Simulation summary

NiPdSi4 [#166] by GGA-PBEsol → density of states within about 0.2 eV of the Fermi level 0.338 states/eV per atom, shear modulus (Hill average) 21.53 GPa, Young's modulus (Hill average) 61.63 GPa, elastic constant C11 192.7 GPa, elastic constant C12 135.1 GPa, elastic constant C13 119.8 GPa
KSmTe2 [R-3m] by r²SCAN → density of states within about 0.2 eV of the Fermi level 0.656 states/eV per atom, mean Fermi velocity 1.532 10⁵ m/s, spin polarisation near the Fermi level 88.28 %, largest spin moment on one atom 5.404 μB
VScB4 [#71] by MS0 → density of states within about 0.2 eV of the Fermi level 0.190 states/eV per atom
Cd3Pt2 [#164] by HSE03 → density of states within about 0.2 eV of the Fermi level 0.318 states/eV per atom
ordered GaAs0.4Sb0.6 [#166] by HSE → density of states within about 0.2 eV of the Fermi level 0.384 states/eV per atom
AlCa3N3 [#123], -1% uniaxial strain along [001] by r²SCAN → density of states within about 0.2 eV of the Fermi level 0.249 states/eV per atom, energy relative to the unstrained cell 0.630 meV/atom, uniaxial stress, positive in tension -1.285 GPa
Ti2Rh2Co3Ni [Fmmm], +2.4% uniaxial strain along [001], other dimensions held by mBEEF → density of states within about 0.2 eV of the Fermi level 0.766 states/eV per atom
PtTiSe3Te [#156] by rVV10 → density of states within about 0.2 eV of the Fermi level 0.500 states/eV per atom, shear modulus (Hill average) 22.77 GPa, Young's modulus (Hill average) 58.36 GPa, elastic constant C11 109.1 GPa, elastic constant C12 36.16 GPa, elastic constant C13 25.50 GPa
V4GeSiN2 [P-6m2] by HISS+SOC → density of states within about 0.2 eV of the Fermi level 0.650 states/eV per atom
Bi2AgRuO6 [#146] by GGA-PBEsol → density of states within about 0.2 eV of the Fermi level 0.521 states/eV per atom, spin polarisation near the Fermi level -14.95 %, shear modulus (Hill average) 21.65 GPa, Young's modulus (Hill average) 59.42 GPa, elastic constant C11 160.2 GPa, elastic constant C12 127.0 GPa
ordered Mn3In0.5Ga0.5C [#225], +1% uniaxial strain along [001] by r²SCAN → density of states within about 0.2 eV of the Fermi level 0.426 states/eV per atom, spin polarisation near the Fermi level -44.28 %, largest spin moment on one atom 3.244 μB, energy relative to the unstrained cell 0.909 meV/atom, uniaxial stress, positive in tension 2.300 GPa
GaPdNb [#187] by GGA-PBEsol → density of states within about 0.2 eV of the Fermi level 0.703 states/eV per atom, mean Fermi velocity 2.681 10⁵ m/s, shear modulus (Hill average) 70.64 GPa, Young's modulus (Hill average) 187.9 GPa, elastic constant C11 312.3 GPa, elastic constant C12 159.2 GPa
ScV2B6 [P6/mmm] by r²SCAN → density of states within about 0.2 eV of the Fermi level 0.296 states/eV per atom
As4Te3 [#166], at 1.5 GPa by rVV10 → density of states within about 0.2 eV of the Fermi level 0.079 states/eV per atom
Ni2GaSi [P63/mmc], on the lattice of Ni2GaAl by AM05 → density of states within about 0.2 eV of the Fermi level 0.310 states/eV per atom
AgPdZr4 [#65] by r²SCAN+SOC → density of states within about 0.2 eV of the Fermi level 0.497 states/eV per atom